Calculated properties

crystal	symmetry	case	theory	remark	result
InGaZnO4 (R3m) with Si on 4% of the Ga sites (4.9×10²⁰ cm⁻³)	-	crystal with Ga and Zn in separate layers, periodic array of neutral dopants, at the undoped r2SCAN lattice, no spin-orbit coupling	TASK on r2SCAN geometries	the same calculation in HSE06 missed its lab check	optical bandgap increase with EF raised rigidly in the undoped host bands to give the same electron count 0.721 eV; m*e,opt of the undoped host in the RBA at matched carrier density 0.369 mₑ; unscreened ħω_p (undoped host, rigid bands, same electron concentration) 1.35 eV
oxygen vacancy (V_O) in the vicinity of the SiO2/Si(001) interface	-	0.0 Å into the Si from interface 1, total charge 0, reaction: among the atoms of Si-Si + HCl, a step that breaks Si-Si and Cl-H and forms Si-H, Si-H and Si-Cl	RPBE	one path at one site in one model; not checked against measurements	energy of reaction (final minus initial state) 0.56 eV
cubic ScAl	No. 221	free-standing (110) slab, 2.39 nm thick,, 10-atomic-layer-thick film	PBEsol on rescaled r2SCAN geometries	this method missed its lab check on elements' work functions	WF 3.67 eV
second transition state in the aqueous cleavage of the Si-O bond of Si(CH3)2(OH)-OSiH3 (a cluster model of a low-k organosilicate) by two HF	-	3 further explicit waters, etchant at 1 mol/L, its parts already together, associative path; at this point: Si-O breaks and 2 H transfers	B3LYP-D4/C-PCM	-	Si–O distance to the leaving group 1.940 angstrom; imaginary-mode frequency νi (magnitude) 162 cm^-1
zincblende gallium(III) antimonide	-	Al interstitial (Al(i)), charge state +1, free-carrier scattering neglected, defect concentration 1 × 10²⁰ cm⁻³	r2SCAN + T-matrix and Boltzmann transport	this method missed its lab check on dopants that give free carriers; the defect's scattering is probably a little low	avg. phonon-defect relaxation rate 1/τ_def (f = 0.5 THz) 0.063 ns⁻¹; avg. phonon-defect relaxation rate 1/τ_def (f = 1 THz) 2.1 ns⁻¹; avg. phonon-defect relaxation rate 1/τ_def (f = 1.5 THz) 56 ns⁻¹; avg. phonon-defect relaxation rate 1/τ_def (f = 2 THz) 54 ns⁻¹; avg. phonon-defect relaxation rate 1/τ_def (f = 3 THz) 100 ns⁻¹
α-cristobalite SiO2(101) containing 4.9 Si–H bonds per nm²	-	C atom (in C5H9O2; bonded to 2 C and O) of reacted acetylacetone (enol) (turned into C5H9O2 (with H from the slab, on Si)), adsorbed at an areal density of 0.61/nm²	r2SCAN on r2SCAN+rVV10 geometries	other products may be lower	Bader charge on C in the ground state 0.37 e; Bader charge of C with the core hole (hole charge included) -0.60 e; screening electrons gained by the adsorbate with the core hole (Bader count, which overstates charge transfer) 0.07
lone iron adatom on suspended monolayer 1H-MoSe2 with one Mo and three of its coordinating Se atoms missing, cut from the upper surface	-	initial adsorption site, atom arriving from below	r2SCAN+rVV10	-	Bader charge of Fe 0.61 e; Hirshfeld-partitioned spin magnetization on Fe 2.88 μ_B; net spin magnetization 2 μ_B; r_min(Fe–Se) 2.34 angstrom; r_min(Fe–Mo) 3.02 angstrom
ferroelectric orthorhombic (Pca2_1) Hf0.5Zr0.5O2(111) sandwiched between short-circuited Rh(111) electrodes	-	6 cation planes thick, ordered alloy, fcc Rh strained to fit the film, abrupt single-domain model, polarization counted from cubic fluorite, polarized from bottom to top, with one O vacancy just under cation plane 3 from the bottom (by its place in the cubic fluorite), on a site that is threefold in the bulk, one per 45 Å², neutral cell, planes counted from the interface that the polarization points away from	r2SCAN+rVV10	not checked against measurements; the defect may be spread over several sites	electronic density of states D(EF) in cation layer 1 0.067 per eV per cation; electronic density of states D(EF) in cation layer 2 0.0037 per eV per cation; electronic density of states D(EF) in cation layer 3 0.00017 per eV per cation; electronic density of states D(EF) in cation layer 4 0.00024 per eV per cation; electronic density of states D(EF) in cation layer 5 0.0047 per eV per cation; electronic density of states D(EF) in cation layer 6 0.080 per eV per cation